Computed values

* the Σ9 (221)[1-10] symmetric tilt grain boundary in bcc Nb: DFT-r2SCAN minimum Nb-Nb internuclear distance 2.50 angstrom